Computed values

1. Fe2C (Pnnm): PBE shear modulus 102 GPa, Young's modulus 266 GPa